First-principles data

Si4C3Ge (P3m1) by r²SCAN => density of states within about 0.2 eV of the Fermi level 0.197 states/eV per atom
TaTi3Si4 (Pmmm) by SCAN => density of states within about 0.2 eV of the Fermi level 0.562 states/eV per atom
rhombohedral Fe₃Pd (R3̄m), at the lattice parameters of Fe₃Co by LDA => density of states within about 0.2 eV of the Fermi level 1.342 states/eV per atom, mean Fermi velocity 3.190 10⁵ m/s, spin polarisation near the Fermi level -11.68 %, largest spin moment on one atom 2.018 μB
rhombohedral Zn₅In (R32) by PBE => density of states within about 0.2 eV of the Fermi level 0.240 states/eV per atom
CuAl2-type Ta2Ni (I4/mcm) by r²SCAN => density of states within about 0.2 eV of the Fermi level 0.939 states/eV per atom
Pt, (001) plane strained biaxially by -1.5% by PBE => density of states within about 0.2 eV of the Fermi level 1.857 states/eV per atom, mean Fermi velocity 4.028 10⁵ m/s, energy relative to the unstrained cell 4.173 meV/atom, mean in-plane stress, positive in tension -3.390 GPa
orthorhombic CoPdGeSi (Pmm2), at the lattice parameters of CoNiGeSi by WC => density of states within about 0.2 eV of the Fermi level 0.491 states/eV per atom, mean Fermi velocity 3.518 10⁵ m/s, largest spin moment on one atom 0.134 μB
ThCr2Si2-type LaPd₂As₂, at the lattice parameters of SrPd₂As₂ by PBEsol => density of states within about 0.2 eV of the Fermi level 0.344 states/eV per atom
Zr₂AlC MAX phase (P6₃/mmc) by PBEsol => density of states within about 0.2 eV of the Fermi level 0.329 states/eV per atom
PbSnTe2 (Pmma), +1% biaxial strain in the (001) plane by LAK (remark: doubtful) => density of states within about 0.2 eV of the Fermi level 0.060 states/eV per atom
orthorhombic Ga₄NAs₂Sb (Pmm2) by PBEsol => density of states within about 0.2 eV of the Fermi level 0.078 states/eV per atom
hcp Zn, at 15 gigapascals by PBE => density of states within about 0.2 eV of the Fermi level 0.204 states/eV per atom, mean Fermi velocity 11.89 10⁵ m/s
trigonal In₃N₂P (P3m1) by PBEsol => density of states within about 0.2 eV of the Fermi level 0.124 states/eV per atom, Drude plasma energy (in the basal plane) 2.016 eV, resistivity times mean free path, ρλ (mean over directions) 66.67 10⁻¹⁶ Ω m², resistivity times mean free path, ρλ (in the basal plane) 54.17 10⁻¹⁶ Ω m²
MnFeAs (P-62m) by PBEsol => density of states within about 0.2 eV of the Fermi level 0.569 states/eV per atom, spin polarisation near the Fermi level -64.75 %, largest spin moment on one atom 2.951 μB [lab value: MnFeAs (tetragonal, P4/nmm): ordered moment 3.6 μB (for Mn, 290 K)]
cubic LuNi₄Sn (F4̄3m), (001) plane strained biaxially by +1.5% by PW91 => density of states within about 0.2 eV of the Fermi level 0.890 states/eV per atom
tetragonal SnCdSeTe (P4/mmm), at the lattice parameters of SnGeSeTe by PBE => density of states within about 0.2 eV of the Fermi level 0.218 states/eV per atom, mean Fermi velocity 6.843 10⁵ m/s
delafossite PtCoO₂, +3% strain along the [0001] axis, no transverse cell relaxation by PBEsol (remark: doubtful) => density of states within about 0.2 eV of the Fermi level 0.212 states/eV per atom
TaSi3C2Ge2 (P3m1) by r²SCAN => density of states within about 0.2 eV of the Fermi level 0.345 states/eV per atom
InGaNSb (Cm) by PBEsol => density of states within about 0.2 eV of the Fermi level 0.372 states/eV per atom, mean Fermi velocity 5.994 10⁵ m/s
Ag2InSn (Cmmm), +2% biaxial strain in the (010) plane, other dimensions held by r²SCAN+rVV10 (remark: doubtful) => density of states within about 0.2 eV of the Fermi level 0.301 states/eV per atom
cubic MnZn₃ (Pm3̄m) by PBEsol (remark: not the ground state) => density of states within about 0.2 eV of the Fermi level 0.547 states/eV per atom, mean Fermi velocity 4.827 10⁵ m/s, spin polarisation near the Fermi level -15.34 %, shear modulus (Hill average) 59.84 GPa, Young's modulus (Hill average) 150.4 GPa, elastic constant C11 154.0 GPa
tetragonal Sr₂TiMnO₆ (P4/mmm), at 12 gigapascals by PBEsol (remark: not the ground state; doubtful) => density of states within about 0.2 eV of the Fermi level 0.070 states/eV per atom, spin polarisation near the Fermi level 96.88 %
tetragonal LaYNi₂S₆ (P4/mmm) by PBE => density of states within about 0.2 eV of the Fermi level 0.549 states/eV per atom
L12 Pt₃Al by PBEsol => density of states within about 0.2 eV of the Fermi level 0.656 states/eV per atom, mean Fermi velocity 3.850 10⁵ m/s, shear modulus (Hill average) 107.9 GPa, Young's modulus (Hill average) 283.6 GPa, elastic constant C11 362.6 GPa, elastic constant C12 200.8 GPa